Simulation summary

- ordered Ga₀.₂₅Al₀.₇₅Sb₀.₅As₀.₅ (space group Amm2), Sbᵢ[0], periodic cell with 32 atoms: PBEsol (remark: doubtful) total magnetization of the cell 0.031 μB, largest local magnetic moment (spin contribution) 0.007 μB
- ordered MoS₀.₅Te₁.₅ (space group P3m1), P_S, 1 of 4 replaced: LDA substitution energy 1.41 eV
- Pb₃Cd₂SeTe₄ (space group R-3m), (11-20) facet, t_film = 8.8 Å: PBE (remark: doubtful: it includes the strain energy of another functional's geometry) surface energy per unit area 0.21 J m-2
- wurtzite MgTe, (10-10) facet, t_film = 11.9 Å: PBE IP 5.80 eV